reduced-density amorphous InGaZnO$_4$ (ρ = 5.53 g cm⁻³), O atom (bonded to 1 In, 1 Ga and 2 Zn; 2.71 Å from the defect) at an O vacancy holding one H (charge +1; as H on metal; the missing O was bonded to 1 Ga and 3 Zn; nearest metals Ga at 1.9 Å, Zn at 2.1 Å, Zn at 2.7 Å, Zn at 3.3 Å and Zn at 3.4 Å) | HSE06 on r2SCAN geometries (remark: such values missed their lab check; a learned potential made the glass) | quadrupole coupling C_Q of ¹⁷O 2.78 MHz